barium mercury oxide (BaHgO2) (space group R-3m, No. 166); r2SCAN; shear modulus: 11 GPa; Young's modulus: 30 GPa
cubic SiP2; r2SCAN; shear modulus: 89 GPa; Young's modulus: 214 GPa
Al2Si4O10(O2) (space group P-1); r²SCAN+rVV10; shear modulus: 40 GPa; Young's modulus: 98 GPa
Ba2HfS4 (space group I4/mmm); r2SCAN; shear modulus: 33 GPa; Young's modulus: 84 GPa
Ag2InAlSe4 (space group I-4); r²SCAN+rVV10; shear modulus: 14 GPa; Young's modulus: 38 GPa
MoTeSe (space group P-3m1); r²SCAN+rVV10; shear modulus: 32 GPa; Young's modulus: 77 GPa
ZnCN2 (space group I-42d); r²SCAN+rVV10; shear modulus: 23 GPa; Young's modulus: 64 GPa
Ti-Ni compound Ti5Ni3 (space group P4/mmm, No. 123); r2SCAN; shear modulus: 57 GPa; Young's modulus: 152 GPa